First-principles data

| crystal | theory | remark | result |
|---|---|---|---|
| Cl-transfer step SiCl3OC(CH3)(CHC(CH3)(O))* → SiCl2OC(CH3)(CHC(CH3)(O))* + Cl* on the Ni/Si-terminated NiSi(010) surface (axes b < a < c) | RPBE//rev-vdW-DF2 | may include a sideways shift of the top layer, which this method favours | energy of the transition state relative to the gas-phase reactant 0.30 eV |
| gas-phase ligand exchange AlH(CH3CH(CH3)O)(CH3) + SiH4 → AlH2(CH3CH(CH3)O) + SiH3CH3 | transition-state theory with Eckart tunneling on PBE0-D3(BJ)//ωB97X-D3(BJ) | not checked against measurements | log10 of the rate constant in cm³ molecule⁻¹ s⁻¹ (100 °C, high-pressure limit) -27.9; log10 of the rate constant in cm³ molecule⁻¹ s⁻¹ (200 °C, high-pressure limit) -25.0; log10 of the rate constant in cm³ molecule⁻¹ s⁻¹ (300 °C, high-pressure limit) -23.1; log10 of the rate constant in cm³ molecule⁻¹ s⁻¹ (400 °C, high-pressure limit) -21.7 |